Computed values

According to RPBE ΔSCF on r²SCAN+rVV10 geometries, a Si atom (in H2Si2; bonded to H and Si, and to 4 Ta of the surface; one of 2 alike) of reacted Si2H6 (split into H2Si2 (on Ta) and 4 × H (on Ta)) on uncovered (110) face of tantalum (at a coverage of 0.81/nm²) (remark: its lab check passed, but had no case like this; other products may be lower) has a Si 2p3/2 BE (vs. E_F, one-point calibration to experiment) of 98.80 eV.
At the harmonic transition-state theory on RPBE//rev-vdW-DF2 level, the reaction NiCp(NO)* + H* → Ni(NO)* + CpH* on Al-terminated NiAl(100) (remark: only an estimate, as no saddle converged) shows a common logarithm of the rate constant of the back reaction in s⁻¹ per site, at 300 °C and unit coverages of -7.2.
At the PBEsol on HSE06 geometries level, Ga-site Be paired with O-site S in beta-Ga2O3 (charge 0, spin 1/2, on the Ga site with 4 O at a mean 1.84 Å and the O site with 3 Ga at a mean 1.91 Å, about Cs symmetry, nucleus: Ga with 4 O at 1.83 to 1.87 Å, 3.25 Å from the atom with the most spin, mean of 2 alike) (remark: this charge is never the stable one) shows an e²qQ/h for ⁶⁹Ga of 15.7 MHz and an atomic spin population (Voronoi partitioning) of 0.002 electrons.
At the PBE0-D3(BJ) on r²SCAN+rVV10 geometries level, the reaction Ge-Se + NH3 → Ge-NH2 + H-Se of one molecule with one Ge-Se bond in amorphous GeSe (at one 2.5 Å bond picked for a low transition state, with the attacked Ge bonded to 2 Se, and the leaving Se to 2 Ge at an angle of 93° to the bond) (remark: the same calculation in r2SCAN+rVV10 missed its lab check on reaction energies; a learned potential made the glass; the attacked bond doesn't fully break) shows a reaction energy relative to the gas-phase molecule and the pristine glass (negative = exothermic) of 1.07 eV.
At the r²SCAN-D4//ωB97X-D3(BJ) level, the gas-phase dissociative ionization e⁻ + Cr(CO)5(PH3) → Cr(CO)5⁺ + PH3 + 2 e⁻ (remark: not checked against measurements; the double hybrid and the other functionals disagree; a ground state's spin is unsure) shows a thermodynamic threshold energy at 0 K of 9.91 eV.
According to ωB97M-V/SMD//B3LYP-D4 with no outer waters, the aqueous conversion of [Ti(C2H3O2)(H2O)5]²⁺ (pentagonal bipyramidal, doublet, ligand bound by 2 carboxyl O) to [Ti(C2H4O2)(OH)(H2O)4]²⁺ (octahedral, doublet, ligand bound by 1 carboxyl O, protonated at carboxyl O) (balanced by liquid water; ligand, in any protonation state: acetate) (remark: not checked against measurements) has a standard Gibbs energy difference (products − reactants) at 25 °C of 17.1 kJ/mol.
According to r2SCAN, V_O + H near the interface of a-La2O3 on a-SiO2 (1.6 Å from interface 1 on the amorphous SiO2 side) (remark: one site in one model; the defect moves or rebonds away from this site; the passivant doesn't stay bonded at the defect; an unsure charge correction; its depth differs with its charge; not checked against measurements) has an energy to release H to an interstitial site 3.5 Å into amorphous SiO2, Fermi level at the VBM of amorphous La2O3 of 1.07 eV.
According to r²SCAN+rVV10, the etch step SOCl2(g) → Cl (on 1 Ga) + SOCl (on 1 Ga and 1 N) (SOCl2 breaking its S-Cl bond) on bare GaN(10-10) (0.99 nm² cell) (remark: a lower product lies off this path; charges from the smooth valence density) has a Σq_Bader (gas-derived atoms, products adsorbed) of -0.33 e.
At the r²SCAN-D4//ωB97X-D3(BJ) level, the gas-phase protolysis Ir(CH2CHCHCH2)Cp + N2H4 → Ir(CH2CHCHCH2)(NH2NH) + CpH (remark: the same calculation in ωB97M-V missed its lab check on transition metals' reaction enthalpies) shows a heat of reaction ΔH at 298 K of 133.2 kJ/mol.
At the HSE06 level, a vacancy paired with an interstitial Li atom in diamond cubic Si (minimum-energy configuration at every charge state) (remark: the spin is unsure; it may have changed its form) shows a change in defect formation energy at -1.5% volumetric strain under hydrostatic deformation, charge state +1, Fermi level at the VBM of 34 meV, a change in defect formation energy at -2% biaxial strain in the (001) plane, most favorable orientation, charge state +1, Fermi level at the VBM of -113 meV and a ΔE_form (-1% strain, uniaxial stress ∥ [110], q = +1, E_F at VBM, most stable orientation) of 1 meV.
At the RPBE level, C in place of Si at the coincidence-lattice heterointerface of C54 TiSi2(001) and Ta-terminated WC-type TaN(0001) (one solute per 1.38 nm² of interface, 7:19 surface-cell match, rotation angle 4.2°, TaN under -1.2% and -1.8% in-plane strain, a shortest, c longest) (remark: the same calculation in r2SCAN missed its lab check; an idealized interface, with no sites tried inside the TaN; a lower, rearranged form on a fracture surface isn't counted; may depend strongly on the coverage; the conductor would break within itself first) shows a free-surface minus interface segregation energy per solute atom (Rice-Wang, negative = embrittling), with the solute on the TaN fracture surface of -0.83 eV.
At the HSE06-D3(BJ)//r²SCAN+rVV10 level, the reaction O-H* + SiH(NMe2)3 → O-SiH(NMe2)2* + HNMe2 (first ligand exchange) on hydroxylated monoclinic HfO2(-111), with 2.3 terminal OH and 2.3 bridging OH per nm² (1.31 nm² cell) (remark: not checked against measurements; other bonds change too; the by-product is still bonded) shows an energy of the adsorbed products relative to the separated reactants, prior to desorption of -1.16 eV.
At the r²SCAN with HSE06 band edges level, Sc on Al's site in luzonite Ga3AlAs4 (P-43m) (an ordered alloy) shows a sole stable charge state of 0.00 e.
According to r²SCAN with HSE06 band edges + a polaron self-interaction correction, Si-site La in Si2CN4 (Aea2) (remark: the carriers may be the host's own; this method missed its lab check on levels) has a no-phonon line energy for electron trapping by the defect in charge state 0 of 4.12 eV, an E_rel (e⁻ capture at q = 0) of 1.04 eV, a mean phonon energy ħω for electron capture at q = 0 of 84 meV, a classical barrier for nonradiative electron capture in the 0 charge state of 2.30 eV and an emission FWHM at 300 K for electron capture in charge state 0 of 0.72 eV.
At the HSE06//r²SCAN+rVV10 level, initially bare m-WO3(001) after substitution of 3.7 O/nm² by 2 Cl per O removed (1.08 nm² supercell) shows a HOMO level of the slab's upper half relative to vacuum of -8.67 eV and a lowest unoccupied state in the upper half of the slab, referenced to the vacuum level of -6.41 eV.
According to r2SCAN, substitutional F at the O site in a-InGaZnO with In:Ga:Zn = 5:1:3 (fluorine incorporated as fluoride, bridging zinc (1.99 Å) and indium (2.14 Å), defect charge +1) (remark: a learned potential made the glass) has a highest defect-mode frequency in the harmonic, fixed-host approximation of 403 cm^-1 and a net charge on that F (Bader partitioning) of -0.79 e.